When a Ga_{Mg} center in cubic MgO (magnesia) in Fm3̄m (lowest-energy configuration for each charge state) is calculated with DD-r2SCAN (remark: not checked against measurements), the one third of the trace of the isotropic elastic dipole tensor, Tr(P)/3, in the +1 charge state with the Fermi energy at the valence-band edge (positive if the defect expands the lattice) is -0.9 eV.
When the reaction CH3CH2CH3* → CH3CH2CH2* + H* on Al/Ir-terminated IrAl(110) is calculated with rev-vdW-DF2 (remark: this method missed its lab check), the E_a from the adsorbed reactant is 0.67 eV and the TS energy vs. gas-phase reactant is 0.31 eV.
When an excess oxygen atom in a-Ti₃₅Si₂₂N₄₃ (in one cell, at the highest saddle of the easiest endless path, with nearby atoms Si 1.84, Si 1.85, Ti 2.09 Å away) is calculated with DFT-r2SCAN (remark: a learned potential made the glass; no mode is imaginary here, as the unstable one also moves the host), the lowest of the three O vibrational frequencies with host atoms fixed is 258 cm-1, the O local vibrational mode (LVM) frequency (middle of three, fixed host) is 391 cm-1 and the highest of the three local vibrational mode (LVM) frequencies of O in the frozen host is 446 cm-1.
When an N atom (bonded to 1 Si at 1.80 Å and 3 Ga at 1.95 to 1.99 Å; 0.7 Å into the GaN from the interface) in a stack of Si₃N₄ film on the GaN(11̄00) substrate is calculated with DFT-HSE06 (remark: one small model of the interface), the nitrogen partial atomic charge (IAO scheme, ground state) is -0.90 e.
When a pair of neutral Ne and Ru atoms in vacuum (lowest state found, repulsive part of V(R), classical collision of moving Ru with stationary Ne, lab-frame projectile energy) is calculated with scalar-relativistic r2SCAN (remark: not checked against measurements), the S_n(E = 601 eV) is 520 eV Å², the S_n(E = 1803 eV) is 901 eV Å², the S_n(E = 6008 eV) is 1530 eV Å² and the S_n(E = 18025 eV) is 2150 eV Å².
We ran r2SCAN + a Boltzmann size-effect model on L12 ScGa3 in Pm-3m (averaged over orientations, single crystal with fully diffuse surfaces) (remark: not checked against measurements; its bulk resistivity comes from a calculation that missed its lab check) and found that its ρ(295 K) of a square wire, w = h = 5 nm is 30.9 μΩ·cm, its ρ(295 K) of a square wire, w = h = 10 nm is 21.6 μΩ·cm, its ρ(295 K) of a square wire, w = h = 20 nm is 16.9 μΩ·cm and its ρ(295 K) of a square wire, w = h = 50 nm is 14.2 μΩ·cm.
We ran rev-vdW-DF2 on the decomposition of SiHF₃* into SiHF₂* and F* over Ni/Si-terminated NiSi(010) (lattice constants ordered b < a < c) (remark: not checked against measurements) and found that its Δ_rE for separately adsorbed species is -0.58 eV.
We ran scalar-relativistic CCSD(T) on a pair of neutral Pt and Bi atoms in vacuum (lowest-energy state found, with respect to the isolated atoms) (remark: not checked against measurements; lacks spin-orbit coupling, which matters here) and found that its interaction energy ΔE_int at 2 Å is 0.497 eV, its interaction energy ΔE_int at 2.2 Å is -2.259 eV and its interaction energy ΔE_int at 2.4 Å is -2.899 eV.
When SiH3(NEt2) adsorbed on bare α-Al2O3(0001) (coverage 0.73 per nm², intact) is calculated with r2SCAN+rVV10 (remark: not checked against measurements; partly dissociated, with a bond stretched by over 18%; at best metastable, as a reacted form is lower in r2SCAN+rVV10), the adsorption energy E_ads (negative = exothermic) is -2.40 eV.
When the short-circuited Al/o-ZrO₂/Al heterostructure (polar Pca2_1 phase, all layers (111)-oriented) (6-cation-layer monodomain film, abrupt interfaces, face-centered cubic aluminum strained to match, cubic fluorite as the polarization reference) is calculated with r2SCAN+rVV10 (remark: not checked against measurements), the min. principal electrode strain for lattice matching to the film (tensile > 0) is -3.8 % and the first principal strain ε_1 of the electrode lattice-matched to the film (tension positive) is -1.2 %.
We ran LAK on r2SCAN geometries on an O atom (bonded to 1 Ga and 2 Zn; to 1 Ga and 3 Zn without the defect; 1.64 Å from the defect) at interstitial H (charge -1; as a hydroxyl; nearest metals Ga at 2.3 Å, Ga at 2.5 Å, Ga at 2.6 Å, Zn at 3.1 Å and Zn at 3.1 Å) in amorphous Ga-Zn-O with Ga:Zn = 1:2 (remark: such values missed their lab check; a learned potential made the glass; metals trap two of the electrons, and in HSE06 such forms are almost never as stable as charge +1) and found that its C_Q(¹⁷O) is 3.09 MHz.
We ran DFT (LDA) on wurtzite GaN alloyed with B at 12.5% of the cation sites (no applied stress, one SQS realization with cell contents Ga₄₂B₆N₄₈, uniformly poled (one domain)) (remark: not checked against measurements) and found that its elastic tensor component C11 is 396 GPa, its elastic tensor component C12 is 144 GPa, its elastic tensor component C13 is 108 GPa, its elastic tensor component C33 is 433 GPa and its elastic tensor component C44 is 107 GPa.